Calculated properties

[GGA-PBEsol] BaCaScTaO₆ (space group F-43m): conduction-band effective mass = 0.54 m_0